MnLiTlRbH6 (P3m1) by LDA (remark: doubtful: it includes the strain energy of another functional's geometry) => energy of mixing from Tl2LiMnH6 and Rb2LiMnH6 in the P-3m1 structure -1.907 meV/atom